Formula	Space group	Method	Result
CsRbTe	#216	DFT (LDA)	elastic constant C44 4.35 GPa; ν (Hill average) 0.362; aggregate compressional wave velocity VP 2.478 km/s; transverse acoustic velocity vT in polycrystalline form 1.152 km/s; Debye temperature from elastic constants 104.7 K
Sc2AsSe	#123	PET-OMAD-S (machine-learned potential)	elastic constant C44 35.74 GPa; ν (Hill average) 0.262; aggregate compressional wave velocity VP 5.603 km/s; transverse acoustic velocity vT in polycrystalline form 3.184 km/s; Debye temperature from elastic constants 390.2 K
AgIn5S4Se4	#111	PET-OMat-S (machine-learned potential)	elastic constant C44 15.86 GPa; ν (Hill average) 0.279; aggregate compressional wave velocity VP 3.066 km/s; transverse acoustic velocity vT in polycrystalline form 1.699 km/s; Debye temperature from elastic constants 184.2 K
Zr2BTe	#194	PET-MAD-S 1.6 (machine-learned potential)	elastic constant C44 101.3 GPa; ν (Hill average) 0.202; aggregate compressional wave velocity VP 5.733 km/s; transverse acoustic velocity vT in polycrystalline form 3.504 km/s; Debye temperature from elastic constants 429.5 K
BaAuGaGe2	#119	PET-MAD-S 1.6 (machine-learned potential)	elastic constant C44 28.48 GPa; ν (Hill average) 0.330; aggregate compressional wave velocity VP 3.355 km/s; transverse acoustic velocity vT in polycrystalline form 1.690 km/s; Debye temperature from elastic constants 199.4 K
Ir2CuAl	#225	PET-OMat-S (machine-learned potential)	elastic constant C44 133.0 GPa; ν (Hill average) 0.321; aggregate compressional wave velocity VP 4.874 km/s; transverse acoustic velocity vT in polycrystalline form 2.505 km/s; Debye temperature from elastic constants 350.8 K
Li2ZnGeS4	I-42m	PET-MAD-S 1.6 (machine-learned potential)	elastic constant C44 25.00 GPa; ν (Hill average) 0.292; aggregate compressional wave velocity VP 5.161 km/s; transverse acoustic velocity vT in polycrystalline form 2.799 km/s; Debye temperature from elastic constants 344.1 K
Sn2GeSi5	#111	PET-MAD-S 1.6 (machine-learned potential)	elastic constant C44 50.15 GPa; ν (Hill average) 0.262; empirically estimated Vickers hardness 5.980 GPa; aggregate compressional wave velocity VP 5.602 km/s; transverse acoustic velocity vT in polycrystalline form 3.181 km/s; Debye temperature from elastic constants 365.6 K
CsRbSe	#129	PET-OMAD-S (machine-learned potential)	elastic constant C44 4.82 GPa; ν (Hill average) 0.313; aggregate compressional wave velocity VP 2.326 km/s; transverse acoustic velocity vT in polycrystalline form 1.213 km/s; Debye temperature from elastic constants 117.2 K
Sn4MgSe2Te3	#160	MACE-MPA-0 (machine-learned potential)	elastic constant C44 18.57 GPa; ν (Hill average) 0.292; aggregate compressional wave velocity VP 2.940 km/s; transverse acoustic velocity vT in polycrystalline form 1.593 km/s; Debye temperature from elastic constants 170.9 K
Ag3Cu	#139	PET-MAD-S 1.6 (machine-learned potential)	elastic constant C44 65.00 GPa; ν (Hill average) 0.312
LaScPt2Zn	#119	PET-OMAD-S (machine-learned potential)	elastic constant C44 11.12 GPa; ν (Hill average) 0.445; aggregate compressional wave velocity VP 3.394 km/s; transverse acoustic velocity vT in polycrystalline form 1.073 km/s; Debye temperature from elastic constants 133.2 K